First-principles data

- o-HfO2 (space group Pca21), substitutional Y on the Hf site complexed with substitutional Sr on the Hf site, charge 0, spin 1/2, about C1 symmetry, nucleus: O with 2 Hf at 2.06 Å, 1 Y at 2.25 Å and 1 Sr at 2.86 Å, 2.61 Å from the atom with the most spin: r2SCAN on HSE06 geometries (remark: a lower, rearranged state exists; the electron may be partly the host's own) CQ(¹⁷O) 1.06 MHz, N↑ − N↓ in the atom's Voronoi cell 0.073 electrons
- Zn4SeS3 (space group P-43m), interstitial Al, an ordered alloy: DD-RSH-CAM (remark: a lower state may be missing; this method missed its lab check) most positive stable charge state 3 e, lowest stable charge state q -1 e
- the reaction Al(CH3)Cl2* → Al(CH3)Cl* + Cl* on Rh(100): harmonic transition-state theory on rev-vdW-DF2 (remark: this method missed its lab check on barriers) log10(kf/s⁻¹) at 200 °C 11.8, log10(kf/s⁻¹) at 300 °C 11.9, log10(kf/s⁻¹) at 400 °C 12.0, log₁₀(k_−1/s⁻¹), reverse step, per site with θ = 1 for each reacting adsorbate, T = 300 °C 8.2, log10 γ at 300 °C, γ = reaction probability per gas-surface collision 0.0
- Cd single atom on pristine 1T-phase PtS2 monolayer, free-standing: rev-vdW-DF2 on r2SCAN+rVV10 geometries (remark: the same calculation in r2SCAN+rVV10 missed its lab check; may not be converged) E_ads at the most favorable site, referenced to the isolated atom, positive for binding 0.11 eV
- water-induced Si–O bond rupture facilitated by aqueous H3PO4 in the organosilicate low-k model compound Si(CH3)3-OH, 3 added explicit waters, c(etchant) = 1 mol/L, along the associative path: ωB97M-V/SMD//B3LYP-D4 (remark: this method missed its lab check) gas-phase electronic contribution to the activation free energy at 25 °C -0.8 kJ/mol, continuum solvation contribution to the Gibbs energy of activation at 25 °C 16.2 kJ/mol, ΔZPE‡ at 25 °C 9.1 kJ/mol, thermal enthalpy part of the Gibbs energy barrier at 25 °C 0.0 kJ/mol, entropy correction (-TΔS) to the Gibbs activation energy at 25 °C 52.2 kJ/mol
- amorphous Y2O3, one triplet O2 molecule: PBE0-D3(BJ) on r2SCAN+rVV10 geometries (remark: not checked against measurements; a learned potential made the glass; the search can miss sites where the gas takes an electron or reacts; for the intact gas, which may also react with the glass; may be too low, as a cell with no path isn't counted; in some cells the gas reacts beyond the saddle, or the gas is partly an ion, which semilocal DFT favours, or some of the gas's spin passes to the glass, or a lower path may be missing, or the top is approximate, as no saddle converged, or counted from a lower form of the glass, or one of the path's saddles is unconfirmed, so the barrier may be too low, or the barrier is only a lower bound for its path) gas permeation barrier, taken as the maximum insertion energy along the easiest path through the glass with respect to the free gas (median of 3 supercells) 2.99 eV
- Ga-Zn-O in the amorphous phase (Ga:Zn at. ratio 2:1), Ga atom (bonded to 5 O; 3.17 Å from the defect) at interstitial H (charge +1; as a hydroxyl; nearest metals Ga at 2.3 Å, Zn at 2.5 Å, Zn at 2.5 Å, Ga at 2.9 Å and Ga at 3.1 Å): r2SCAN (remark: such values missed their lab check; a learned potential made the glass; the sign means little, as η is near 1) nuclear quadrupole coupling constant C_Q of ⁷¹Ga 21.0 MHz, quadrupole asymmetry parameter η 0.94
- O vacancy complexed with added hydrogen near the interface of a Si4O5N2 film with its Si(001) substrate, distance from interface 1 into the amorphous Si4O5N2: 1.5 Å: r2SCAN (remark: one site in one model; one charge is only metastable; the passivant doesn't stay bonded at the defect; its rebonding leaves an atom further out short of a bond; the same calculation in HSE06 missed its lab check) trap energy ET − EV for the +1/0 transition, referenced to the Si valence band 0.98 eV, trap energy ET − EV for the 0/-1 transition, referenced to the Si valence band -0.06 eV
- α-quartz SiO2(10-10) with 7.6 vicinal silanols per nm², band of the antisymmetric Si-O stretch of O bonded to two Si (one mode per cell) at the reacting site after the step O-H* + SiMe3(NMe2) → O-SiMe3* + HNMe2, cell area 1.3 nm²: rev-vdW-DF2 (remark: the product may have lower forms) average length of the stretching bonds 1.658 Å
- reaction Zr(N(CH3)2)4(g) + Si2H6(g) → Zr(N(CH3)2)3(SiH3)(g) + SiH3N(CH3)2(g): PW6B95-D3(BJ)//ωB97X-D3(BJ) (remark: not checked against measurements) ΔHr(T = 298 K) 28.5 kJ/mol
- Ga-Zn-O in the amorphous phase (Ga:Zn at. ratio 1:5), Zn atom (bonded to 4 O; 3.96 Å from the defect) (the higher in shift of 2 such) at an O vacancy (charge +2; the missing O was bonded to 1 Ga and 3 Zn; nearest metals Zn at 2.3 Å, Zn at 2.4 Å, Zn at 2.5 Å, Ga at 3.1 Å and Zn at 3.4 Å): r2SCAN (remark: not checked against measurements; a learned potential made the glass; includes a lasting rearrangement of the glass; without the cell's charged background, about 0.2 eV higher per unit of positive charge; with the core hole its sign may differ) initial-state zinc 1s core-electron binding energy minus its mean value in the film without defects 0.08 eV, defect-induced initial-state shift in the Zn 1s binding energy of the same atom -0.07 eV
- Al4Sb3As (space group P-43m), interstitial K, an ordered alloy, with the pure elements as reservoirs: rev-vdW-DF2 with HSE06 band edges (remark: a lower state may be missing; not checked against measurements) formation energy with the Fermi level at midgap 1.15 eV, stable charge state q at midgap EF 1 e